Computed values

compound	system	theory	result
third transition state in the aqueous cleavage of the Ge-O bond of Ge(GeH3)(OH)2-OGeH3 (a cluster model of germanium's native oxide) by HF with H3O⁺	3 further explicit waters, etchant at 1 mol/L, its parts already together, associative path; at this point: Ge-O breaks	B3LYP-D4/C-PCM	Ge-O distance (bond to the leaving group) 2.994 Å; magnitude of the imaginary frequency 72 cm-1
intermediate in the aqueous cleavage of the Ge-O bond of Ge(OH)3-OSiH3 (a cluster model of SiGe's oxide) by OH⁻	no further explicit waters, etchant at 1 mol/L, associative path; at this point: adduct	B3LYP-D4/C-PCM	Ge-O distance (bond to the leaving group) 1.909 Å